Computed values

Compound	Symmetry	System	Functional	Remark	Result
(100) Ag₄Au₃Sn₂ surface	No. 12	film thickness 8.9 Å	MVS	doubtful	density of states within about 0.2 eV of the Fermi level 0.314 states/eV per atom
CGe₄Sn₃	No. 156	-	r2SCAN+rVV10	-	density of states within about 0.2 eV of the Fermi level 0.119 states/eV per atom
(101) Co₃Si surface	No. 140	film thickness 8.0 Å	HSEsol	-	density of states within about 0.2 eV of the Fermi level 0.185 states/eV per atom; spin polarisation near the Fermi level 74.14 %; largest spin moment on one atom 2.140 μB
(001) LiO₂ surface	No. 205	film thickness 4.8 Å	HISS	-	density of states within about 0.2 eV of the Fermi level 0.266 states/eV per atom
(311) AuIn₂ surface	No. 225	film thickness 7.9 Å	LDA	-	density of states within about 0.2 eV of the Fermi level 0.454 states/eV per atom
(100) CoRuSi₂ surface	No. 4	film thickness 9.1 Å	r²SCAN	-	density of states within about 0.2 eV of the Fermi level 0.409 states/eV per atom; spin polarisation near the Fermi level 5.23 %; largest spin moment on one atom 0.594 μB
(112̄0) AgBPdPt surface	No. 160	film thickness 7.7 Å	BLYP	-	density of states within about 0.2 eV of the Fermi level 0.313 states/eV per atom
(100) CuNiRhTa surface	No. 119	film thickness 7.6 Å	HSE12s	-	density of states within about 0.2 eV of the Fermi level 0.588 states/eV per atom
(112̄0) GaGeN₂Ti₄ surface	No. 187	film thickness 7.5 Å	PBEsol	-	density of states within about 0.2 eV of the Fermi level 0.590 states/eV per atom
(101̄0) AgMg₆Pt₂ surface	No. 164	film thickness 4.0 Å	r²SCAN	doubtful	density of states within about 0.2 eV of the Fermi level 0.386 states/eV per atom
(010) LaRhSi₂ surface	No. 11	film thickness 8.2 Å	HSE06	-	density of states within about 0.2 eV of the Fermi level 0.404 states/eV per atom
YPd7Si2	I4/mmm	-	r²SCAN	-	density of states within about 0.2 eV of the Fermi level 0.280 states/eV per atom
(101) Co₂Se₂Tl surface	No. 139	film thickness 10.9 Å	BEEF-vdW	-	density of states within about 0.2 eV of the Fermi level 0.879 states/eV per atom; largest spin moment on one atom 0.044 μB
(112̄0) AsLaNZn surface	No. 186	film thickness 8.0 Å	GAM	-	density of states within about 0.2 eV of the Fermi level 0.773 states/eV per atom
Y5Cu4Ga	P4/mmm	-	r2SCAN+D3(BJ)	-	density of states within about 0.2 eV of the Fermi level 0.570 states/eV per atom
Ca2Pd2Cu	Fdd2	(100) surface, 4.8 Å film	PBEsol	-	density of states within about 0.2 eV of the Fermi level 0.338 states/eV per atom
PdZrSb2	P4/nmm	(100) surface, 4.2 Å film	r2SCAN+SOC	-	density of states within about 0.2 eV of the Fermi level 0.205 states/eV per atom
(100) PSeTi surface	No. 71	film thickness 10.0 Å	r²SCAN	-	density of states within about 0.2 eV of the Fermi level 0.321 states/eV per atom
(101) FeSn₄ surface	No. 124	film thickness 4.2 Å	r²SCAN	-	density of states within about 0.2 eV of the Fermi level 0.493 states/eV per atom; spin polarisation near the Fermi level -12.21 %; largest spin moment on one atom 2.363 μB
(101) Mo₂RhV₃ surface	No. 123	film thickness 8.6 Å	HISS	-	density of states within about 0.2 eV of the Fermi level 0.466 states/eV per atom
(112̄0) N₂TiW surface	No. 156	film thickness 6.1 Å	optB88-vdW	-	density of states within about 0.2 eV of the Fermi level 0.530 states/eV per atom
FeTa₆V	No. 139	-	r²SCAN	-	density of states within about 0.2 eV of the Fermi level 0.957 states/eV per atom
(001) AgPtSc surface	No. 129	film thickness 8.7 Å	r²SCAN	-	density of states within about 0.2 eV of the Fermi level 0.630 states/eV per atom
(112̄0) HfN₃Y₂ surface	No. 164	film thickness 10.0 Å	PBEsol	-	density of states within about 0.2 eV of the Fermi level 0.361 states/eV per atom